1. CeCd$_2$MnO$_6$ (P2$_1$/c): r²SCAN+U energy above the convex hull 108 meV/atom, theoretical density 7.01 g/cm³
2. Sr$_3$GeO (Pnma): r²SCAN+rVV10 elastic tensor component C$_{44}$ 36.2 GPa, elastic tensor component C$_{55}$ 38.5 GPa, elastic tensor component C$_{66}$ 38.3 GPa